When NaZnAsO₄ [I4̄] is calculated with PBEsol (remark: doubtful), the hole conductivity effective mass (directional harmonic mean) is 5.636 mₑ.
We ran PBEsol on KZnAuSe₂ [Cmme] and found that its hole conductivity effective mass (directional harmonic mean) is 0.291 mₑ and its max. Γ phonon freq. (computed cell) is 227.8 cm-1.
When Ca₃SSe₂ [P3̄m1] is calculated with WC, the hole conductivity effective mass (directional harmonic mean) is 0.436 mₑ.
We ran HISS on BiNbO4 [Cmc21] and found that its hole conductivity effective mass (directional harmonic mean) is 2.505 mₑ.